{"formula": "free pair of neutral tantalum and tungsten atoms", "case": "lowest-energy spin-unrestricted solution found", "xc": "scalar-relativistic Hartree-Fock", "remark": "unlike r2SCAN's", "excess of α over β electrons at an interatomic distance of 0.45 Å": 3, "excess of α over β electrons at an interatomic distance of 0.5 Å": 3}